Calculated properties

We ran DFT-LDA on cubic SrHfO3 (Pm-3m) (at 6 GPa) and found that its electron effective mass is 0.45 m₀. When trigonal MgZn2S2Se (#156) is calculated with DFT (PBEsol), the electron effective mass is 0.16 m₀. We ran TPSS on Na2PtO2 (Immm) and found that its electron effective mass is 0.88 m₀. When tetragonal KMgSb (#129) (biaxially strained by -3% in the (110) plane) is calculated with r2SCAN+D4, the electron effective mass is 0.29 m₀.